First-principles data

r²SCAN run on Mg3Y2Sb4 (P-3m1) finished: volume = 29.4 Å3/atom
r²SCAN run on LiPtAs (Cmcm) finished: volume = 16.9 Å3/atom
HSE06 run on Li5GaSe4 (I-42m) finished: volume = 20.2 Å3/atom
r²SCAN run on Fe2Mn3Se6 (C222) finished: volume = 24.6 Å3/atom
PBEsol run on GaTl2KF6 (R-3) finished: volume = 17.0 Å3/atom
r²SCAN+rVV10 run on NaLaCl4 (P3), no spin finished: volume = 23.8 Å3/atom
r²SCAN run on BaRu2Si2 (P6222) finished: volume = 20.3 Å3/atom
HSE06 run on LiTmO2 (lithium thulium oxide) (I4_1/amd) finished: volume = 12.1 Å3/atom